Simulation summary

single gas-phase pair of neutral As and Sb atoms, lowest electronic state found, head-on collision, by centre-of-mass energy; scalar-relativistic r2SCAN (remark: not checked against measurements); distance of closest approach (at 1000 eV) 0.660 Å; distance of closest approach (at 3000 eV) 0.4682 Å
an isolated pair of neutral Be and Mg atoms, lowest electronic state found, head-on collision, by centre-of-mass energy; scalar-relativistic ωB97M-V (remark: not checked against measurements); distance of closest approach (at 1000 eV) 0.2194 Å; distance of closest approach (at 3000 eV) 0.117 Å